compound; space group; system; functional; frequency at 50% cumulative lattice thermal conductivity for 100 nm grains [1/cm]; frequency at 90% cumulative lattice thermal conductivity for 100 nm grains [1/cm]
CaTiO3; P21/c; at 300 K; r2SCAN meta-GGA; 82; 283
CaMg3O4; Pmmm; at 600 K; r2SCAN meta-GGA; 144; 422
P6Si2Sr5; Pbam; at 300 K; r²SCAN+rVV10; 74; 203
CoMnO6Te; P42nm; at 600 K; r²SCAN+U; 109; 242
O5PdSe2; C2/c; at 600 K; r²SCAN+rVV10; 48; 264
BaO6SnTe; P312; at 300 K; r2SCAN meta-GGA; 74; 245
LaP3Si; P21/c; at 300 K; r2SCAN meta-GGA; 63; 176
Mg2MnHfO6; R3; at 600 K; r²SCAN+U; 83; 310
SrSeO4; P21/c; at 300 K; r2SCAN meta-GGA; 54; 370
zeta-V2O5; C2/m; at 600 K; r2SCAN meta-GGA; 84; 451
AgO8P2Sr2; C2/m; at 300 K; r2SCAN meta-GGA; 64; 214
MnO6Ti2Zn; R3; at 600 K; r²SCAN+U; 81; 330
cubic holmium(III) oxide; -; at 300 K; r2SCAN meta-GGA; 72; 148
monazite-type calcium sulphate; -; at 600 K; r2SCAN meta-GGA; 74; 423
neodymium oxyfluoride; Pnma; at 300 K; r2SCAN meta-GGA; 79; 293
F2La2OSe; R-3m; at 600 K; r2SCAN meta-GGA; 70; 153
Sc3Al5O12; Ia-3d; at 600 K; r2SCAN meta-GGA; 76; 394
CaSc2TiO6; R3; at 300 K; r2SCAN meta-GGA; 98; 238
nickel metavanadate; C2/m; at 300 K; r²SCAN+U; 106; 580
MgSiSr; Pnma; at 600 K; r2SCAN meta-GGA; 60; 189
CuFO3V; P-1; at 300 K; r2SCAN meta-GGA; 109; 369
NaTbSe2; R-3m; at 600 K; r²SCAN+rVV10; 68; 138
AsBaCdF; P4/nmm; at 300 K; r2SCAN meta-GGA; 50; 124
AsCdGeP; I212121; at 300 K; r2SCAN meta-GGA; 50; 127